C1 I1 Y1 (space group C2/m, #12); r2SCAN+D4; energy barrier for interlayer sliding 0.71 meV Å⁻²; barrier height for layer gliding (at the higher-barrier gap where there are two) 0.71 meV Å⁻²
Hg13 Te2 (space group P-3m1, #164); r2SCAN+rVV10; cell volume per atom 26.4 Å³ per atom